First-principles data

With rev-vdW-DF2//r2SCAN+rVV10, we obtain for the etch step *Ni + *Br → NiBr(g) (the Ni is an adatom, and takes Br from the terrace) on Ni(111) with its terrace covered by 1.2 Br per nm² (simulation cell with a 0.83 nm² cross-section parallel to the surface) (remark: not checked against measurements; its electronic state is in doubt; the open-shell product is less sure) an overall barrier (largest rise from any state to a later one, desorption included) of 3.51 eV.
With r2SCAN+rVV10, we obtain for one H2 molecule in non-crystalline Na2Si2O5 (at one cell's bottleneck, in a ring of 2 Na, 4 Si and 6 O atoms, centred 2.25 Å from the nearest atom of the undisturbed glass, closest contact H to O 2.10 Å, at the transition state) (remark: a learned potential made the glass; one of the path's saddles is unconfirmed, so the barrier may be too low) a harmonic wavenumber of the guest with the glass held still (highest mode) of 4340 cm-1, a harmonic wavenumber of the guest with the glass held still (2nd highest mode) of 750 cm-1, a harmonic wavenumber of the guest with the glass held still (3rd highest mode) of 620 cm-1, a harmonic wavenumber of the guest with the glass held still (4th highest mode) of 460 cm-1 and a harmonic wavenumber of the guest with the glass held still (5th highest mode) of 420 cm-1.
With PBEsol on r2SCAN geometries, we obtain for substitutional K on the Al site (K(Al)) in Ni2Al3 (space group P-3m1, No. 164) (lowest-energy inequivalent site, rich limits bounded by the elemental phases or spontaneous vacancy formation, competing compounds not considered) (remark: not checked against measurements) a solution energy (Ni-rich, K from bulk K) of 4.09 eV and a solution energy (Al-rich, K from bulk K) of 5.13 eV.
Calculations on a pair made of an interstitial O atom and substitutional Te (O(i)–Te(Si)) in c-silicon (spin magnetic moments of 0 and 1 μB in charge states +2 and +1, respectively) with r²SCAN (remark: such barriers missed their lab check, and real ones can be far lower) yield a Marcus capture barrier (electron capture at charge +2) of 0.85 eV, a classical capture barrier from the configuration-coordinate curves (hole capture at charge +1) of 1.23 eV and a Marcus capture barrier (hole capture at charge +1) of 1.44 eV.
Calculations on the tetragonal polymorph of HfO2 (P42/nmc) with tin replacing 6.25% of the host cations (polar-phase (111) in-plane lattice, ε_∥ = -2%, this phase in its lowest-energy epitaxial orientation, single quasirandom Hf30Sn2O64 supercell) with r2SCAN+rVV10 (remark: the tetragonal cell is distorted, and is tetragonal only on average) yield a mean bond length of Sn of 2.075 Å.
With HSE, we obtain for a pair made of an interstitial H atom and substitutional La on the Zr site (H(i)–La(Zr)) in monoclinic zirconia (space group P21/c, No. 14) (charge +1, spin 1/2, about C1 symmetry, nucleus: Zr with 7 O at 2.03 to 2.32 Å, 3.95 Å from the atom with the most spin) (remark: a lower, rearranged state exists) a quadrupole coupling eQVzz/h of ⁹¹Zr of 25.0 MHz, a field-gradient asymmetry η of 0.81, a net spin on the atom (in its Voronoi cell) of 0.005 electrons, a net s spin on the atom (in its PAW sphere) of 0.001 electrons, a net p spin on the atom (in its PAW sphere) of 0.002 electrons and a net d spin on the atom (in its PAW sphere) of 0.001 electrons.
With r²SCAN, we obtain for a Ga atom (bonded to 4 O; 3.93 Å from the defect) at an O vacancy (charge 0; the missing O was bonded to 3 Ga; nearest metals Ga at 1.4 Å, Ga at 1.6 Å, Ga at 2.3 Å, Ga at 3.1 Å and Ga at 3.6 Å) in amorphous Ga2O3 (remark: such values missed their lab check; a learned potential made the glass; the sign means little, as η is near 1) a quadrupole coupling C_Q of ⁷¹Ga of -25.2 MHz and a field-gradient asymmetry η of 0.96.
With r2SCAN with half a core hole, we obtain for an O atom (neighbours Ga at 1.82 Å (which has 4 O), Ga at 1.89 Å (5 O), Zn at 2.01 Å (5 O)) in a-InGaZnO4 at a low density of 5.53 g/cm³ (melt-quench model no. 6, without defects, 1 eV smearing, energy calibration from the experimental ZnO peak position) (remark: not checked against measurements; a learned potential made the glass) a peak cross-section of the O K-edge absorption (1st of 2 peaks) of 1.20 Mb and a peak cross-section of the O K-edge absorption (2nd of 2 peaks) of 0.50 Mb.
With r²SCAN, we obtain for H at the coincidence-site interface joining W(001) to TiN(001) (lowest-energy site, one solute atom per 0.80 nm², 8:9 surface unit cell match, twist angle 45°, TiN strain -0.2% and -0.2%) (remark: an idealized interface, with no sites tried inside the TiN) a shortest H-W distance from the solute of 1.90 Å, a shortest H-Ti distance from the solute of 2.61 Å, a Bader charge of the H solute of -0.48 e and a Voronoi volume of the H solute of 13.8 Å³.
With r²SCAN, we obtain for P21/c ZrO2 co-doped with 6.25% Al on the cation sublattice and 3.12% Cl on the anion sublattice (fully relaxed, single Zr30Al2O62Cl2 SQS) a mean static permittivity (at fixed strain) of 19.8, a lowest principal static permittivity (at fixed strain) of 16.8, a middle principal static permittivity (at fixed strain) of 20.6 and a highest principal static permittivity (at fixed strain) of 22.0.
Calculations on a pair made of substitutional O on the C site and substitutional As on the Si site (O(C)–As(Si)) in 4H-silicon carbide (space group P63mc, No. 186) (4H polytype, charge +1, Cs symmetry, atom: the defect's O, with 3 Si as neighbours) with PBEsol at r2SCAN's lattice yield a single-atom (Einstein) wavenumber (stiffest axis, with all other atoms held) of 536 cm-1.
With r2SCAN+rVV10, we obtain for the reaction O-H* + O-Ge(OH)3* → (O)2Ge(OH)2* + H2O (condensation; following O-H* + GeCl4 → O-GeCl3* + HCl and then O-GeCl3* + H2O → O-GeCl2(OH)* + HCl and then O-GeCl2(OH)* + H2O → O-GeCl(OH)2* + HCl and then O-GeCl(OH)2* + H2O → O-Ge(OH)3* + HCl; the grafted Ge is bonded to one O and two OH of the surface) on hydroxylated α-Al2O3(0001) with 15.3 bridging OH per nm² (calculated in a cell of 1.37 square nanometers) a change in the cell's outward dipole (after the step, with any gaseous product gone, from the surface before the step) of -0.01 e Å.
With PBEsol on HSE06 geometries, we obtain for Mg on Hf's site next to Nb on Hf's site in monoclinic HfO2 (space group P21/c) (charge -2, spin 1/2, about C1 symmetry, nucleus: Hf with 7 O at 2.05 to 2.25 Å, 3.39 Å from the atom with the most spin) a net spin on the atom (in its Voronoi cell) of 0.014 electrons.
With HSE, we obtain for an O vacancy with added F near the interface of HfO2/SiO2 on Si(001) (0.1 Å into the amorphous SiO2 from interface 1, the upper (001) face of Si against SiO2) (remark: one site in one model; shallow levels aren't counted) a stable charge with the Fermi level at the VBM of Si of 1 e and a stable charge with the Fermi level at the CBM of Si of -1 e.
Calculations on the abstraction Ga(C2H5)3(g) + Br(g) → Ga(CH3CH)(C2H5)2(g) + HBr(g) with PW6B95-D3(BJ)//ωB97X-D3(BJ) (remark: the same calculation in ωB97M-V missed its lab check on activation energies; the saddle lies below the separated products; a lower saddle may exist) yield an activation enthalpy at 298 K (from separated reactants, doublet path) of 12.6 kJ/mol.
Calculations on the reaction O-Cu(hfac)* + HCOOH → O-Cu(O2CH)* + Hhfac (co-reactant's ligand exchange; following O-H* + Cu(hfac)2 → O-Cu(hfac)* + Hhfac; the grafted Cu is bonded to one O of the surface) on SiO2(101) surface (α-cristobalite) bearing 4.9 OH/nm² as single silanols (cell cross-section 1.63 nm² parallel to the surface) with HSE06-D3(BJ)//r2SCAN+rVV10 (remark: not checked against measurements) yield an adsorption energy before reaction (negative if bound) of -1.15 eV, a reaction energy (from the separated reactants to the separated products) of 0.81 eV, a reaction energy (from the separated reactants to the separated products, at the best site found) of 0.43 eV, a reaction energy (from the separated reactants to the adsorbed products, before desorption) of -0.14 eV and a desorption energy of the gaseous product of 0.95 eV.